Cu<sub>2</sub>MnBr<sub>6</sub>, two-dimensional structure, ε<sub>biax</sub> = +3% in plane by PBE -> largest spin moment on one atom 3.397 μB, energy relative to the unstrained cell 3.800 meV/atom, mean in-plane stress, positive in tension 0.475 N/m
cubic Li<sub>2</sub>AuSn in F-43m, biaxially strained by +2.4% in the (111) plane, cell otherwise fixed by r2SCAN -> mean distance to the nearest neighbour 2.791 Å, shortest distance from Au to its first shell of neighbours 2.778 Å, longest distance from Au to its first shell of neighbours 2.872 Å